First-principles data

According to r2SCAN+rVV10, Cu3AsS4(010) [Pmn21] deposited on GeSe(100) [Pnma] has a work of separation of 0.370 J/m^2, a minimum interfacial distance of 2.53 Å and an interfacial dipole energy of 0.325 eV.
According to r2SCAN+rVV10, WC(11-20) [P-6m2] deposited on LiPb(11-20) [R-3m] has a work of separation of 2.37 J/m^2, a minimum interfacial distance of 2.07 Å and a Φ(WC) − Φ(LiPb) of 0.956 eV.
According to r2SCAN+rVV10, ZrIr3(111) [Pm-3m] deposited on PtF4(010) [Fdd2], coincidence cell 2 (remark: this method failed a lab check: work of separation) has a work of separation of 3.33 J/m^2.
According to r2SCAN+rVV10, F-43m CdS(110) on P2/c ZnWO4(110) has a work of separation of 0.554 J/m^2, a minimum interfacial distance of 2.26 Å and an interfacial dipole energy of -0.723 eV.
According to r2SCAN+rVV10, NbN(10-10) [P-6m2] deposited on Ga2AsP(100) [P-4m2] [zincblende (110)] (remark: this method failed a lab check: work of separation) has a work of separation of 0.511 J/m^2.
According to r2SCAN+rVV10, Ca2Sn(001) [Pnma] deposited on RbSmSe2(11-20) [R-3m] has a work of separation of 0.743 J/m^2, a minimum interfacial distance of 2.85 Å and an interfacial dipole energy of 0.455 eV.
At the r2SCAN+rVV10 level, Mg2NF(001) [I41/amd] deposited on BaTiO3(100) [P4mm] shows a work of separation of 2.72 J/m^2, a minimum interfacial distance of 1.98 Å and an interfacial dipole energy of -2.27 eV.
At the r2SCAN+rVV10 level, Pm(0001) [P63/mmc] deposited on PbSe(100) [Fm-3m] (remark: this method failed a lab check: work of separation) shows a work of separation of 2.01 J/m^2.